DFT results

## clean m-HfO₂(001), surface O atom (bonded to 4 Hf; 2.8 Å below the adsorbate-free surface's top heavy atom) beside intact adsorbed CHF3, at a coverage of 0.95/nm²
r2SCAN+rVV10 results
remark: the surface is metastable, as it has a lower form; a bond of the surface opens
smallest bond length d(O–Hf): 2.03 angstrom
largest bonded O–Hf distance: 2.41 angstrom